At the transition-state theory on optB88-vdW//r2SCAN+rVV10 level, the reaction BuSH → SBu* + H* (by S-H scission, opening one of the surface's Si-O bonds; BuSH = butanethiol) on SiOCH, modeled as methylated amorphous SiO$_2$ with 2.8 Si-CH$_3$ and 1.4 OH per nm² (1.45 nm² cell, gas at 10 Pa) (remark: r2SCAN+rVV10 missed its lab check on sticking probabilities; one patch of a glass that a learned potential made; the product can fall back, so it assumes a further step that takes 1 s; the slab may have a lower form) shows a log10(net TOF / s⁻¹) at 150 °C, without competing reactions of -10.2, a log10(net TOF / s⁻¹) at 250 °C, without competing reactions of -10.9, a log10(net TOF / s⁻¹) at 350 °C, without competing reactions of -11.4 and a log10(net TOF / s⁻¹) at 450 °C, without competing reactions of -11.7.